formula	system	method	remark	band position (harmonic approximation) [cm-1]	harmonic vibrational frequency upon H-to-D isotopic substitution [cm-1]
otherwise H-covered Si(001)-2×1, with its top layer of Ge	band of the wag of H bonded to B and Ge (mixed with the rock of BH2 bonded to two Ge; twist of BH2 bonded to two Ge; one mode per cell) at the reacting site after the step B2H6(g) → BH3* + BH3(g) (at the two atoms of one dimer (bare Ge and bare Ge)), 2.4 nm² cell	r2SCAN+rVV10	the product may have lower forms	424	313